Simulation summary

Crystal; Case; Method; Remark; Result
GaMe3 adsorbed on bare MgO(100); coverage 0.71 per nm², intact; r2SCAN+rVV10; -; "shortest bond from adsorbate Ga to surface O 2.04 Å; largest change in Ga-C bond length on adsorption 0.047 Å"
GaCl3 on hydroxylated β-Ga2O3(010) with 5.8 μ1-OH and 5.8 bridging OH per nm²; molecular adsorption, coverage 0.73 nm⁻²; r2SCAN+rVV10; -; "shortest bond from adsorbate Ga to surface O 1.90 Å; shortest hydrogen bond (O-H···Cl, from the surface's H to the acceptor) 2.49 Å; largest change in Ga-Cl bond length on adsorption 0.105 Å"
GaEt3 adsorbed on β-Si3N4(0001) with 6.0 OH and 6.0 NH per nm²; molecular adsorption, coverage 0.67 nm⁻²; r2SCAN+rVV10; the surface is metastable, as it has a lower form; "shortest bond from adsorbate Ga to surface O 2.28 Å; largest change in Ga-C bond length on adsorption 0.016 Å"
GaEt3 adsorbed on Ru(0001), with a quarter layer of O in hcp hollows (2×2); molecular adsorption, coverage 0.99 nm⁻²; rev-vdW-DF2; at best metastable, as a reacted form is lower in r2SCAN+rVV10; shortest bond from adsorbate Ga to surface O 2.11 Å
GaEt3 adsorbed on hydroxylated α-Al2O3(0001), with 15.3 bridging OH per nm²; molecular adsorption, coverage 0.73 nm⁻²; r2SCAN+rVV10; -; "shortest bond from adsorbate Ga to surface O 2.13 Å; largest change in Ga-C bond length on adsorption 0.042 Å"
GaMe adsorbed on α-cristobalite SiO2(101) with 4.9 single silanols per nm²; molecular adsorption, coverage 0.61 nm⁻²; r2SCAN+rVV10; at best metastable, as a reacted form is lower in r2SCAN+rVV10; "shortest bond from adsorbate Ga to surface O 2.48 Å; largest change in Ga-C bond length on adsorption 0.009 Å; largest change in C-H bond length on adsorption 0.002 Å"
GaMe3 adsorbed on aminated monoclinic HfO2(001), with 3.8 bridging NH2 and 3.8 bridging OH per nm²; molecular adsorption, coverage 0.95 nm⁻²; r2SCAN+rVV10; the surface is metastable, as it has a lower form; "shortest bond from adsorbate Ga to surface O 2.10 Å; largest change in Ga-C bond length on adsorption 0.042 Å"
GaMe3 adsorbed on amorphous Si2N2O with 1.7 NH2, 3.4 OH and 3.4 NH per nm²; molecular adsorption, coverage 0.85 nm⁻²; r2SCAN+rVV10; "one small patch, and a learned potential made the glass; the surface is metastable, as it has a lower form"; "shortest bond from adsorbate Ga to surface O 2.16 Å; largest change in Ga-C bond length on adsorption 0.024 Å"
GaEt3 adsorbed on Si0.5Ge0.5(100), with OH on each dimer's Si and H on its Ge, on alternate sides of the row; molecular adsorption, coverage 0.82 nm⁻²; r2SCAN+rVV10; one random arrangement of the alloy; "shortest bond from adsorbate Ga to surface O 2.17 Å; largest change in Ga-C bond length on adsorption 0.025 Å"
GaMe3 adsorbed on TiN(111), with a full layer of O in the places of the next N; molecular adsorption, coverage 1.08 nm⁻²; r2SCAN+rVV10; "an idealized termination; at best metastable, as a reacted form is lower in r2SCAN+rVV10"; shortest bond from adsorbate Ga to surface O 2.57 Å
Ga(NMe2)3 adsorbed on hydroxylated wurtzite ZnO(10-10), with 3.0 terminal OH, 3.0 bridging OH and 3.0 H2O per nm²; molecular adsorption, coverage 0.75 nm⁻²; r2SCAN+rVV10; "at best metastable, as a reacted form is lower in r2SCAN+rVV10; a bond of the surface opens"; "shortest bond from adsorbate Ga to surface O 1.94 Å; shortest hydrogen bond (O-H···N, from the surface's H to the acceptor) 1.74 Å; largest change in Ga-N bond length on adsorption 0.086 Å; largest change in C-H bond length on adsorption 0.017 Å; largest change in C-N bond length on adsorption 0.016 Å"